DFT results

When tetragonal MgPd (P4/mmm, #123) is calculated with r2SCAN, the absorption of a small sphere in water (400 to 700 nm) is 31 μm²/μm³ and the absorption of a small sphere in water (700 to 1350 nm) is 3.1 μm²/μm³.